DFT results

HF* → F* + H* on tetragonal MoSi2(112), Si termination, F precoverage 9.7 nm⁻², cell cross-section 1.24 nm^2 by rev-vdW-DF2 (remark: the surface itself rearranges; may include a further rebuilding of the surface) => F-H separation at the saddle point for the dissociating bond 1.20 Å, magnitude of the TS imaginary frequency with the slab atoms held fixed 1053 1/cm, Bader charge on the adsorbate in the transition state (net) -0.42 e, ZPE correction to Ea,fwd -0.16 eV